DFT results

Calculations on tetragonal Sc2Au (space group I4/mmm) with DFT (PBEsol) (remark: doubtful: two programs disagree under PBEsol) yield a k at 589 nm of 3.127.
With r2SCAN meta-GGA, we obtain for orthorhombic In5GaAs3Sb3 (space group Pmm2) (+0.75% (100) biaxial strain) (remark: doubtful) a k at 589 nm of 1.259.
With B3PW91, we obtain for monoclinic Ag2HgSnS2Se2 (space group Cm) (remark: doubtful) a k at 589 nm of 0.455.
With r2SCAN meta-GGA, we obtain for monoclinic Ba2Y2O5 (space group P21/c) a k at 589 nm of 0.000.
With r2SCAN meta-GGA, we obtain for orthorhombic InGa3PSb3 (space group Amm2) (+1.5% (100) biaxial strain) (remark: doubtful) a k at 589 nm of 1.247.
With optB88-vdW+U, we obtain for orthorhombic Zn8SeTe7 (space group Pmm2) (remark: doubtful) a k at 589 nm of 0.255 and a k at 193 nm of 2.456.
With DFT (PBEsol), we obtain for A15 trimolybdenum silicide (space group Pm-3n) (+3% (001) biaxial strain) (remark: doubtful: two programs disagree under PBEsol) a k at 589 nm of 3.539.
With HSE06 hybrid DFT, we obtain for tetragonal Sr2Ca2AsBiO (space group I4mm) (-3% (110) biaxial strain) (remark: doubtful) a k at 589 nm of 0.236.
With HSE06 hybrid DFT, we obtain for orthorhombic Ga4AlP2As3 (space group Imm2) (-1.2% (010) biaxial strain) (remark: doubtful) a k at 589 nm of 0.008.
With r2SCAN meta-GGA, we obtain for tetragonal KBaHgSb (space group P4/nmm) (remark: doubtful) a k at 589 nm of 2.752.
With DFT (PBEsol), we obtain for hexagonal TiCoGe (space group P-62m) (P = 10 GPa) (remark: doubtful: two programs disagree under PBEsol) a k at 589 nm of 3.413.
With r2SCAN meta-GGA, we obtain for SrBi2S4 (space group Cmcm) (remark: doubtful: two programs disagree under PBEsol) a k at 589 nm of 0.244.